With ωB97X-D3(BJ), we obtain for gaseous [InI3]2 (name: indium triiodide dimer) a Hirshfeld charge on each In atom of 0.32 e, a least positive Hirshfeld charge on one I atom of -0.16 e and a most positive Hirshfeld charge on one I atom of -0.01 e.